When an O atom (in C4H12NO3Si; bonded to H and O; accepting 2 H bonds from O, donating an H bond to O) of the adsorbed product of the step O-SiMe2(NMe2)* + O3 → O-SiMe2(NMeCH2-OOOH)* (earlier: SiMe2(NMe2)2 binds at O-H and loses NMe2 as HNMe2) on α-cristobalite SiO2(101) with 4.9 single silanols per nm² (coverage 0.61 per nm²) is calculated with PBEsol ΔSCF on r2SCAN+rVV10 geometries (remark: its lab check passed, but had no case like this; the product may have lower forms; less sure, as electrons probably drifted into a level that the hole pulls down), the O 1s core-level binding energy (CLBE, from the surface's pre-adsorption vacuum level, aligned to one measured peak) is 539.61 eV and the O 1s binding energy shift relative to the substrate peak is 1.67 eV.

When a surface O atom (bonded to 3 Hf, and to Hf of the adsorbate; 1.2 Å below the adsorbate-free surface's top heavy atom) beside the adsorbed product of the step O-Hf(C5H5)(NMe2)2* + H2O → O-Hf(C5H5)(NMe2)(OH)* + HNMe2 (earlier: HfCp(NMe2)3 binds at O-H and loses NMe2 as HNMe2) on surface-hydroxylated m-HfO2(-111) (2.3 OH_t and 2.3 OH_br per nm²) (coverage 0.76 per nm²) is calculated with PBEsol ΔSCF on r2SCAN+rVV10 geometries (remark: its lab check passed, but had no case like this; the product may have lower forms), the O 1s core-level binding energy (CLBE, from the surface's pre-adsorption vacuum level, aligned to one measured peak) is 535.31 eV and the O 1s binding energy shift relative to the substrate peak is -0.04 eV.